Simulation summary

1. Mg2CdZnO4 (space group Cm), (010) surface, 6.7 Å film: DFT (PBEsol) calculated smallest direct gap 1.789 eV
2. NaSrRhF₆ (space group P312), neutral copper at an interstitial site, relative to the pure elements, supercell of 27 atoms: HSE06 hybrid DFT formation energy 2.16 eV
3. Sn₃Ge₁₁ (space group R3m), silicon replacing tin (site 2 of 3), 1 out of 9: BEEF-vdW density of states within about 0.4 eV of the Fermi level 0.058 states/eV per atom
4. AuSn₃Sb(010) (space group P2₁/c), slab thickness = 8.9 Å: HSE06 hybrid DFT density of states within about 0.2 eV of the Fermi level 0.336 states/eV per atom
5. YTiF6 (space group Fm-3m), (001) surface, 12.4 Å film: DFT (PBEsol) work function 3.64 eV
6. In2MnZr2S6 (space group C2/m), (010) surface, 10.9 Å film: HISS (remark: not the ground state) calculated band gap 1.75 eV
7. Y3Co (space group Pnma), (001) surface, 6.2 Å film: r2SCAN meta-GGA surface energy 1.09 J/m2
8. C49 TiSi2 (space group Cmcm), (110) surface, 10.2 Å film: DFT (PBEsol) surface energy 2.12 J/m2